Computed values

| formula | space group | case | theory | minimum direct G0W0 band gap (r2SCAN starting point) [eV] | difference between the direct and fundamental band gaps (G0W0 from r2SCAN) [eV] |
|---|---|---|---|---|---|
| Cd2BeO3 | Cmc21 | start: r²SCAN | G₀W₀@r²SCAN | 2.71 | 0.30 |